{"formula": "amorphous Ti50Nb40W10 oxide", "xc": "DFT (r2SCAN)", "remark": "a learned potential made the glass", "static dielectric constant": 27.8}